According to transition-state theory on optB88-vdW//r2SCAN+rVV10, the reaction Ru(EtCp)2 → C14H17Ru* + H* (by C-H scission; Ru(EtCp)2 = bis(ethylcyclopentadienyl)ruthenium) at a full inhibitor layer of chlorotrimethylsilane (bound by SiMe3Cl → SiC3H8Cl* + ½ H2; 2.5 per nm²), less one molecule per cell, on clean (0001) facet of Ru (1.57 nm² surface unit cell, gas-phase pressure of 10 Pa) (remark: not checked against measurements; assumes that the H is carried off; the inhibitors move aside, over an unknown barrier; with estimated vibrations) has a log10 of the net rate per site in s⁻¹, ignoring competing reactions (150 °C) of 4.1, a log10 of the net rate per site in s⁻¹, ignoring competing reactions (250 °C) of 3.5 and a log10 of the net rate per site in s⁻¹, ignoring competing reactions (350 °C) of 2.8.
According to transition-state theory on rev-vdW-DF2//r2SCAN+rVV10, the reaction MoO2Cl2 → MoO2Cl* + Cl* at a full inhibitor layer of aniline (bound by aniline → C6H6N* + H*; 1.7 per nm²), less one molecule per cell, on bare amorphous HfO2 (1.19 nm² cell, gas at 10 Pa) (remark: not checked against measurements; an upper limit; one patch of a glass that a learned potential made; the reference layer relaxed to a lower form; with estimated vibrations) has a log10 of the net rate per site in s⁻¹, ignoring competing reactions (250 °C) of 4.2, a log10 of the net rate per site in s⁻¹, ignoring competing reactions (400 °C) of 3.9 and a log10 of the net rate per site in s⁻¹, ignoring competing reactions (550 °C) of 1.1.
At the transition-state theory on optB88-vdW//r2SCAN+rVV10 level, the reaction O-H* + HfCl4 → O-HfCl3* + HCl at a full inhibitor layer of (dimethylamino)trimethylsilane (bound by SiMe3(NMe2) + H* → SiC3H9* + C2H7N; 2.5 per nm²), less one molecule per cell, on hydroxylated α-cristobalite SiO2(101) (4.9 single silanols/nm²) (1.63 nm² surface unit cell, gas-phase pressure of 10 Pa) (remark: not checked against measurements; from a constrained structure, not a true saddle; with estimated vibrations) shows a log10 of the net rate per site in s⁻¹, ignoring competing reactions (150 °C) of 4.1, a log10 of the net rate per site in s⁻¹, ignoring competing reactions (250 °C) of 4.0 and a log10 of the net rate per site in s⁻¹, ignoring competing reactions (350 °C) of 3.6.
At the transition-state theory on r2SCAN+rVV10 level, the reaction 2 PC4H10O3* → PC4H10O2* + PC4H9O3* + HO* at a full inhibitor layer of butylphosphonic acid (bound by BuPO3H2 → PC4H10O3* + ½ H2; 5.6 per nm²) on bare TiN(100) surface (surface cell area 1.78 nm²) (remark: this method missed its lab check on layers' densities and losses; faster ways of decomposing weren't searched; other bonds change too; the product can fall back, so it assumes a further step that takes 1 s; the products may lie far above their lowest places; with estimated vibrations) shows a log10 of the net rate per site in s⁻¹, ignoring competing reactions (150 °C) of -30.7, a log10 of the net rate per site in s⁻¹, ignoring competing reactions (250 °C) of -24.9, a log10 of the net rate per site in s⁻¹, ignoring competing reactions (350 °C) of -20.9 and a log10 of the net rate per site in s⁻¹, ignoring competing reactions (450 °C) of -18.0.
At the transition-state theory on optB88-vdW//r2SCAN+rVV10 level, the reaction [C5H14NSi]* + ZrCp(NMe2)3 → NMe2* + [C5H14NSi]Zr(C5H5)(NMe2)2* (ZrCp(NMe2)3 = (cyclopentadienyl)tris(dimethylamido)zirconium) at a full inhibitor layer of (dimethylamino)trimethylsilane (bound by SiMe3(NMe2) → SiC5H14N* + ½ H2; 2.0 per nm²) on bare W(110) (1.48 nm² cell, gas at 10 Pa) (remark: not checked against measurements; from a constrained structure, not a true saddle; the final products' energy is unknown; with estimated vibrations) shows a log10 of the net rate per site in s⁻¹, ignoring competing reactions (150 °C) of -32.3, a log10 of the net rate per site in s⁻¹, ignoring competing reactions (250 °C) of -27.5 and a log10 of the net rate per site in s⁻¹, ignoring competing reactions (350 °C) of -24.2.
According to transition-state theory on optB88-vdW//r2SCAN+rVV10, the reaction CoCp(CO)2 → Co(CO)2* + C5H5* (CoCp(CO)2 = dicarbonyl(cyclopentadienyl)cobalt) at a full inhibitor layer of aniline (bound by aniline → C6H6N* + ½ H2; 5.4 per nm²) on bare Cu(111) (1.48 nm² cell, gas at 10 Pa) (remark: not checked against measurements; a surface atom is drawn up, over an unknown barrier; from a constrained structure, not a true saddle; its electronic state is in doubt; the final products' energy is unknown; with estimated vibrations) has a log10 of the net rate per site in s⁻¹, ignoring competing reactions (150 °C) of -28.6, a log10 of the net rate per site in s⁻¹, ignoring competing reactions (250 °C) of -23.3 and a log10 of the net rate per site in s⁻¹, ignoring competing reactions (350 °C) of -19.6.
According to transition-state theory on r2SCAN+rVV10, the reaction MoOCl4 → MoOCl3* + Cl* (opening one of the surface's Si-Ge bonds) on H/Si0.5Ge0.5(100)-(2×1) (two H per dimer, one on each atom) (1.22 nm² surface unit cell, gas-phase pressure of 10 Pa) (remark: this method missed its lab check on sticking probabilities; a lower path may exist; a spin crossing wasn't calculated; a structure isn't fully relaxed; an electron probably moves on adsorption; its electronic state is in doubt; one random arrangement of the alloy; other bonds change too; the product can fall back, so it assumes a further step that takes 1 s; with estimated vibrations) has a log10 of the net rate per site in s⁻¹, ignoring competing reactions (150 °C) of -5.5, a log10 of the net rate per site in s⁻¹, ignoring competing reactions (250 °C) of -7.1, a log10 of the net rate per site in s⁻¹, ignoring competing reactions (350 °C) of -8.2 and a log10 of the net rate per site in s⁻¹, ignoring competing reactions (450 °C) of -8.9.